Formula	Space group	Method	Crystal density [g cm⁻³]	Atomization energy per atom [eV atom⁻¹]	Electronic density of states at the Fermi level N(E_F) [per eV per atom]
CaCoSi	P4/nmm, tetragonal	DFT-r2SCAN	3.68	4.30	0.464